DFT results

reaction CH2C(O)CHCCHCH* + O* → CH2C(O)CHCCHC* + OH* on the Rh(111) surface by optB88-vdW//rev-vdW-DF2 (remark: the same calculation in rev-vdW-DF2 missed its lab check) → reaction barrier referenced to the separately adsorbed reactants 1.59 eV
aqueous conversion of [Fe(C2H6O7P2)(OH)(H2O)3] (octahedral, sextet, ligand bound by 2 phosphoryl O, protonated at alcohol O and phosphoryl O ×2) to [Fe(C2H6O7P2)(OH)(H2O)2] (octahedral, sextet, ligand bound by 1 alcohol OH and 2 phosphoryl O, protonated at coordinated alcohol O and phosphoryl O ×2), balanced by liquid water; ligand, in any protonation state: 1-hydroxyethane-1,1-diphosphonate by ωB97M-V/SMD//B3LYP-D4 with no outer waters (remark: not checked against measurements) → standard Gibbs energy difference (products − reactants) at 25 °C 3.0 kJ mol⁻¹
gaseous MoPhF5⁻, doublet, anion of: pentafluoro(phenyl)molybdenum by ωB97X-D3(BJ) → zero-point energy 2.756 eV
dissociation of adsorbed HCO into adsorbed CH and O on Ir(211) by RPBE//rev-vdW-DF2 (remark: not checked against measurements) → surface reaction energy ΔE, each adsorbate in its own cell -0.29 eV
Ru(0001) with adsorbed BOC(CF$_3$)(CHC(CF$_3$)(O)) by rev-vdW-DF2 (remark: this method missed its lab check) → ΔE$_{form}$ against gas-phase BH$_3$, H$_2$O, CH$_4$, HF and H$_2$ 5.97 eV
beta-trisilicon tetranitride in P6$_3$/m, C$_{N}$–O$_{i}$, charge 0, spin 1/2, on the N site with 3 Si at a mean 1.74 Å, about Cs symmetry, nucleus: Si with 4 N at 1.73 to 1.74 Å, 4.81 Å from the atom with the most spin, mean of 2 alike by DD-PBE0 on HSE06 geometries (remark: the isotropic part lacks core polarization) → isotropic hyperfine constant a(²⁹Si) -5.12 MHz, silicon-29 dipolar hyperfine coupling constant (A∥ − A$_{iso}$)/2 -0.59 MHz
amorphous multicomponent oxide with In, Ga and Zn cations in a mole ratio of 2:2:1, In atom (bonded to 6 O; 3.01 Å from the defect) at interstitial H (charge -1; as H on metal; nearest metals Ga at 1.7 Å, Zn at 1.7 Å, In at 3.0 Å, Ga at 3.0 Å and In at 3.2 Å) by r2SCAN (remark: not checked against measurements; a learned potential made the glass; usually not the lowest form at this charge; includes a lasting rearrangement of the glass; without the cell's charged background, about 0.2 eV higher per unit of positive charge; with the core hole its sign may differ) → In 1s XPS binding energy shift (initial-state approximation) referenced to the mean of all In sites in the defect-free film 0.01 eV, In 1s binding energy shift in the initial-state approximation, relative to the same atom without the defect 0.07 eV
bare TiO$_2$-terminated tetragonal SrTiO$_3$(001), etch step HBr(g) → Br (on 1 Ti) + H (on 1 O) (HBr splitting its H-Br bond, starting over Ti and O), in-plane supercell area: 1.21 nm2 by RPBE//r2SCAN+rVV10 (remark: not checked against measurements) → energy of the product relative to the separated reactants -1.32 eV
the reaction C2H5* → CH3CH* + H* on Mo(110) by harmonic transition-state theory on optB88-vdW//rev-vdW-DF2 (remark: the same calculation in rev-vdW-DF2 missed its lab check on barriers) → log10 of the forward rate coefficient in s⁻¹ at 200 °C 8.0, log10 of the forward rate coefficient in s⁻¹ at 300 °C 8.9, log10 of the forward rate coefficient in s⁻¹ at 400 °C 9.6, log10 of the backward rate constant in site⁻¹ s⁻¹ at 300 °C and unit coverages 5.0
the gas-phase dissociative ionization e⁻ + SbCl3(PH3) → SbCl3 + PH3⁺ + 2 e⁻ by PBE0-D3(BJ)//ωB97X-D3(BJ) (remark: not checked against measurements) → thermochemical reaction threshold ΔE(0 K) 9.93 eV
Al3 Li1 in Pm$\bar{3}$m, point defect O$_{i}$ by PBEsol (remark: not checked against measurements) → relative formation energy of O (most stable site = 0) under extreme Al-rich conditions, at which a native defect forms at no energy cost 0.00 eV, relative formation energy of O (most stable site = 0) under extreme Li-rich conditions, at which a native defect forms at no energy cost 0.00 eV, ΔE$_f$ relative to the most stable O site (midpoint chemical potentials) 0.00 eV
InGaZnO$_4$ (indium gallium zinc oxide) in P2/m, Mg$_{Zn}$–Va$_{Zn}$, Ga and Zn ordered in rows, charge -1, spin 1/2, about C1 symmetry, nucleus: Ga with 4 O at 1.82 to 1.89 Å, 2.39 Å from the atom with the most spin by HSE06 (remark: this charge is never the stable one) → ⁶⁹Ga quadrupolar coupling constant C$_Q$ -20.0 MHz, EFG asymmetry parameter η 0.65, integrated spin magnetization in the atom's Voronoi volume -0.005 electrons, site-projected net spin of s character (PAW sphere) -0.003 electrons, p-projected spin magnetization within the atom's PAW sphere -0.005 electrons, d-orbital spin population in the atom's PAW sphere 0.002 electrons
Σ13 (31-40) twin boundary in WC-type TaN by r2SCAN (remark: a lower structure may exist) → nearest-neighbour N–N spacing (minimum) 2.59 Å, shortest N-Ta contact 2.00 Å, nearest-neighbour Ta–Ta spacing (minimum) 2.83 Å
polar orthorhombic (Pca21) Hf0.25Zr0.75O2 with Y on 12.5% of the cation sites and compensating vacancies on 3.12% of the O sites, stress-free, one quasi-random Zr21Hf7Y4O62 cell by LDA (remark: a more distorted form of the stress-free polar phase is lower) → tr(ε^S)/3 (static, relative) 26.2, ε$_{11}$^S (static, a = long axis) 21.7, b-axis static k value at fixed strain 24.9, static k value along the polar c axis at fixed strain 32.1
Lu-doped layered hexagonal Al$_{0.75}$Sc$_{0.25}$N (2.08% of cation sites, layers held flat), fully relaxed Al$_{35}$Sc$_{12}$LuN$_{48}$ supercell, one special quasi-random structure by LDA (remark: not checked against measurements) → lattice parameter a 3.388 Å, c 4.213 Å
Al(CH3CH(CH2)CH3)Br adsorbed on Al-terminated γ-TiAl(110) by RPBE//rev-vdW-DF2 (remark: the same calculation in rev-vdW-DF2 missed its lab check) → formation energy relative to Al(s), HBr(g), CH$_4$(g) and H$_2$(g) 1.38 eV
Ti$_5$Si$_3$ (pentatitanium trisilicide) in P6$_3$/mcm, at stoichiometry by RPBE + transition-state theory with r2SCAN vibrations (remark: the same calculation in r2SCAN missed its lab check on diffusion in compounds; a lower path may exist) → in-plane (basal) diffusion activation energy Q at 300 °C for net transport of entire formula units (not tracer diffusion) 5.80 eV, base-10 logarithm of the in-plane (basal) formula-unit diffusion coefficient for net, non-tracer transport, in cm²/s, at 100 °C -75.7, base-10 logarithm of the in-plane (basal) formula-unit diffusion coefficient for net, non-tracer transport, in cm²/s, at 300 °C -48.4, base-10 logarithm of the in-plane (basal) formula-unit diffusion coefficient for net, non-tracer transport, in cm²/s, at 400 °C -40.8
amorphous TiO$_2$ surface with an OH density of 4.1 nm⁻², reaction O-H* + HfCl4 → O-HfCl3* + HCl, 1.46 nm² periodic slab model by optB88-vdW//r2SCAN+rVV10 (remark: r2SCAN+rVV10 missed its lab check on barriers; one patch of a glass that a learned potential made) → surface reaction barrier starting from the adsorbed state 0.57 eV, E$_{TS}$ − E(separated reactants) -1.38 eV
the gas-phase ion-pair formation e⁻ + CH2Ph → C7H6⁺ (SMILES [CH]c1ccccc1) + H⁻ + e⁻, parent molecule: benzyl radical by PBE0-D3(BJ)//ωB97X-D3(BJ) (remark: not checked against measurements) → thermochemical reaction threshold ΔE(0 K) 11.47 eV
Si(NH$_2$)$_2$F-N(SiH$_3$)$_2$ + H$_3$O⁺ acid hydrolysis reaction in water (Si–N cleavage, silicon nitride cluster model), with 3 extra explicit water molecules and 1 M etchant, via an associative route by LC-ωPBE-D3(BJ)/SMD//B3LYP-D4 (remark: this method missed its lab check) → ΔG of the reactant complex vs. separated reactants (25 °C) 8.8 kJ mol⁻¹, Gibbs energy of activation Δ‡G for TS1 measured from the isolated reactants (formation of the Si-O bond, 25 °C) 24.8 kJ mol⁻¹, Gibbs energy change from the separated reactants to the first intermediate (adduct) at 25 °C -6.0 kJ mol⁻¹, ΔG(separated reactants → TS2) at 25 °C (H transfer) 2.3 kJ mol⁻¹, ΔG of the second intermediate vs. separated reactants (adduct, 25 °C) -2.2 kJ mol⁻¹, G$_{rel}$ of the 3rd intermediate (adduct, T = 25 °C, zero at isolated reactants) -60.8 kJ mol⁻¹
surface of dried amorphous SiO$_2$, with exposed Si atoms under strain and 1.4 free OH per square nanometre, surface Si atom (bonded to 3 O, and to Cl of the adsorbate; 1.5 Å below the adsorbate-free surface's top heavy atom) beside reacted SiCl4 (split into Cl3Si (on O) and Cl (on Si)), coverage 0.69 × 10¹⁴ cm⁻² by r2SCAN on r2SCAN+rVV10 geometries (remark: one small patch, and a learned potential made the glass; the surface is metastable, as it has a lower form; other products may be lower) → Si Bader charge (ground state) 3.17 e, Bader charge of Si with the core hole (hole charge included) 3.25 e
alpha-ThSi2-type LaSi2 in I41/amd, r2SCAN structure by PBEsol + Boltzmann transport with a constant mean free path (remark: the same calculation in r2SCAN missed its lab check) → 295 K Hall concentration (unsigned, from the mean Hall coefficient) 4.33 ×10²² cm⁻³, Hall mobility at 295 K normalized to a 1 nm mean free path 1.04 cm² V⁻¹ s⁻¹
an isolated pair of neutral F and Fe atoms, lowest electronic state found, relative to the separate atoms by scalar-relativistic Hartree-Fock (remark: not checked against measurements) → interaction energy ΔE$_{int}$ at 1.5 Å -1.574 eV
P21/c-phase Hf$_{0.5}$Zr$_{0.5}$O$_2$ with 6.25% of the cation sites taken by Nb and 3.12% of the anion sites taken by N, fully relaxed Hf$_{15}$Zr$_{15}$Nb$_2$O$_{62}$N$_2$ supercell, one special quasi-random structure by r2SCAN (remark: not checked against measurements) → energy relative to the polar orthorhombic Pca2_1 phase -62.0 meV per formula unit
aqueous half-reaction [MnF3(H2O)3] + e⁻ ⇌ [MnF3(H2O)3]⁻ by ωB97M-V/SMD//B3LYP-D4 with 12 explicit outer waters (remark: the method's mean absolute error on like measurements is 0.19 V) → E° vs SHE 0.70 V
baddeleyite-type hafnium(IV) oxide, point defect P$_{O}$, O site with Hf coordination number 3 and average bond distance 2.08 Å, supercell moment 1 μB for charge 0, 0 μB for charge -1 by r2SCAN (remark: one charge is never the lowest (negative U); the host also self-traps holes; such energies were too low in their lab check) → photon energy of vertical emission on hole capture at charge -1, if radiative 1.67 eV, Franck-Condon photoionization energy for hole release from charge 0 3.46 eV
H-terminated Si(100)-(2×1), one H per dimer atom, etch step H2O2(g) → H2O (near the surface, with no covalent bond to it) + O (on its neighbour Si), with the surface's Si-Si parted (the first reaction of H2O2 near the C-Si dimer bond of (*Si)2(*SiH)CH; C in place of the reacting Si atom), in-plane supercell area: 1.18 nm2 by r2SCAN+rVV10 → ZPE correction to E$_a$ (from the adsorbed state) -0.05 eV, ZPE correction to E$_{TS}$ (referenced to separated reactants) -0.02 eV, ZPVE correction to the adsorption energy before reaction 0.04 eV, zero-point energy correction to the reaction energy, from separated reactants to product 0.01 eV
non-crystalline Ga$_2$O$_3$, O atom (bonded to 4 Ga; 3.26 Å from the defect) at an O vacancy (charge 0; the missing O was bonded to 2 Ga; nearest metals Ga at 1.3 Å, Ga at 1.6 Å, Ga at 3.0 Å, Ga at 3.5 Å and Ga at 3.7 Å) by r2SCAN (remark: such values missed their lab check; a learned potential made the glass; includes a lasting rearrangement of the glass) → oxygen-17 quadrupolar coupling C_Q -4.40 MHz, EFG asymmetry parameter η 0.28
H-containing amorphous SiOCN (11 at.% H, simulated as Si$_{40}$O$_{40}$N$_{18}$C$_{10}$H$_{14}$), reaction Si-N + H2 → Si-H + H-N of one molecule with one Si-N bond, one site chosen for a low-lying TS, bond length 1.73 Å, attacked Si neighbors: 2 O + 1 N + 1 C, leaving N neighbors: 3 Si, angles to the bond: 107°, 135° by transition-state theory on r2SCAN+rVV10 (remark: not checked against measurements; the glass is a bond-switching model; the highest of 2 saddles; the attacked bond doesn't fully break; no tunnelling or back reaction) → log10 of the frequency factor in s⁻¹ at 25 °C, zero-point term included 8.1, log10 of the reaction rate constant k in s⁻¹ at 400 °C, starting from the molecular precursor state beside the bond -7.2, log10 of the reaction rate per bond in s⁻¹ at 400 °C, in equilibrium with the gas at 1 bar -9.9, log10 of the frequency factor in s⁻¹ at 400 °C, zero-point term included 8.8, log10 of the reaction rate constant k in s⁻¹ at 900 °C, starting from the molecular precursor state beside the bond -0.3, log10 of the reaction rate per bond in s⁻¹ at 900 °C, in equilibrium with the gas at 1 bar -3.0
cubic rocksalt (B1) Al$_{0.75}$Sc$_{0.25}$N doped with zirconium on 12.5% of the cation sites, charge-balanced by vacancies on 4.17% of the cation sites, fully relaxed Al$_{28}$Sc$_{12}$Zr$_6$N$_{48}$ supercell, one special quasi-random structure by r2SCAN+rVV10 → cell volume per cation 19.39 Å³
CH$_3$C(CH)NC(a) → CH$_3$CCH(a) + CN(a), NiSi(111), Ni/Si termination by RPBE//rev-vdW-DF2 (remark: the surface itself rearranges) → energy barrier for the surface reaction from the adsorbed initial state 0.68 eV
the aqueous half-reaction [MoO3F(OH)(H2O)]²⁻ + e⁻ ⇌ [MoO2F(OH)3]³⁻ by ωB97M-V/SMD//B3LYP-D4 with 12 explicit outer waters (remark: the method's mean absolute error on like measurements is 0.19 V) → E° vs SHE -0.77 V